Simulation summary

formula; space group; method; result
Ra2PoF8; Imm2; r2SCAN + SOC; "energy separation of the spin-split valence bands 16 meV; conduction-band spin splitting Δc 18 meV; conduction-band spin-splitting coefficient α 0.22 eV Å"
La2OSe2; P2_1/c; r2SCAN + SOC; "energy separation of the spin-split valence bands 0.00 meV; valence-band spin-splitting coefficient α 0.00 eV Å; conduction-band spin splitting Δc 0.00 meV; conduction-band spin-splitting coefficient α 0.00 eV Å"
Bi6HfO8(PO4)2; C2; r2SCAN + SOC; "energy separation of the spin-split valence bands 0.00 meV; conduction-band spin splitting Δc 28 meV; conduction-band spin-splitting coefficient α 0.38 eV Å"
Cs2PbCdF6; Fm-3m; r2SCAN + SOC; "energy separation of the spin-split valence bands 0.00 meV; valence-band spin-splitting coefficient α 0.00 eV Å; conduction-band spin splitting Δc 0.00 meV; conduction-band spin-splitting coefficient α 0.00 eV Å"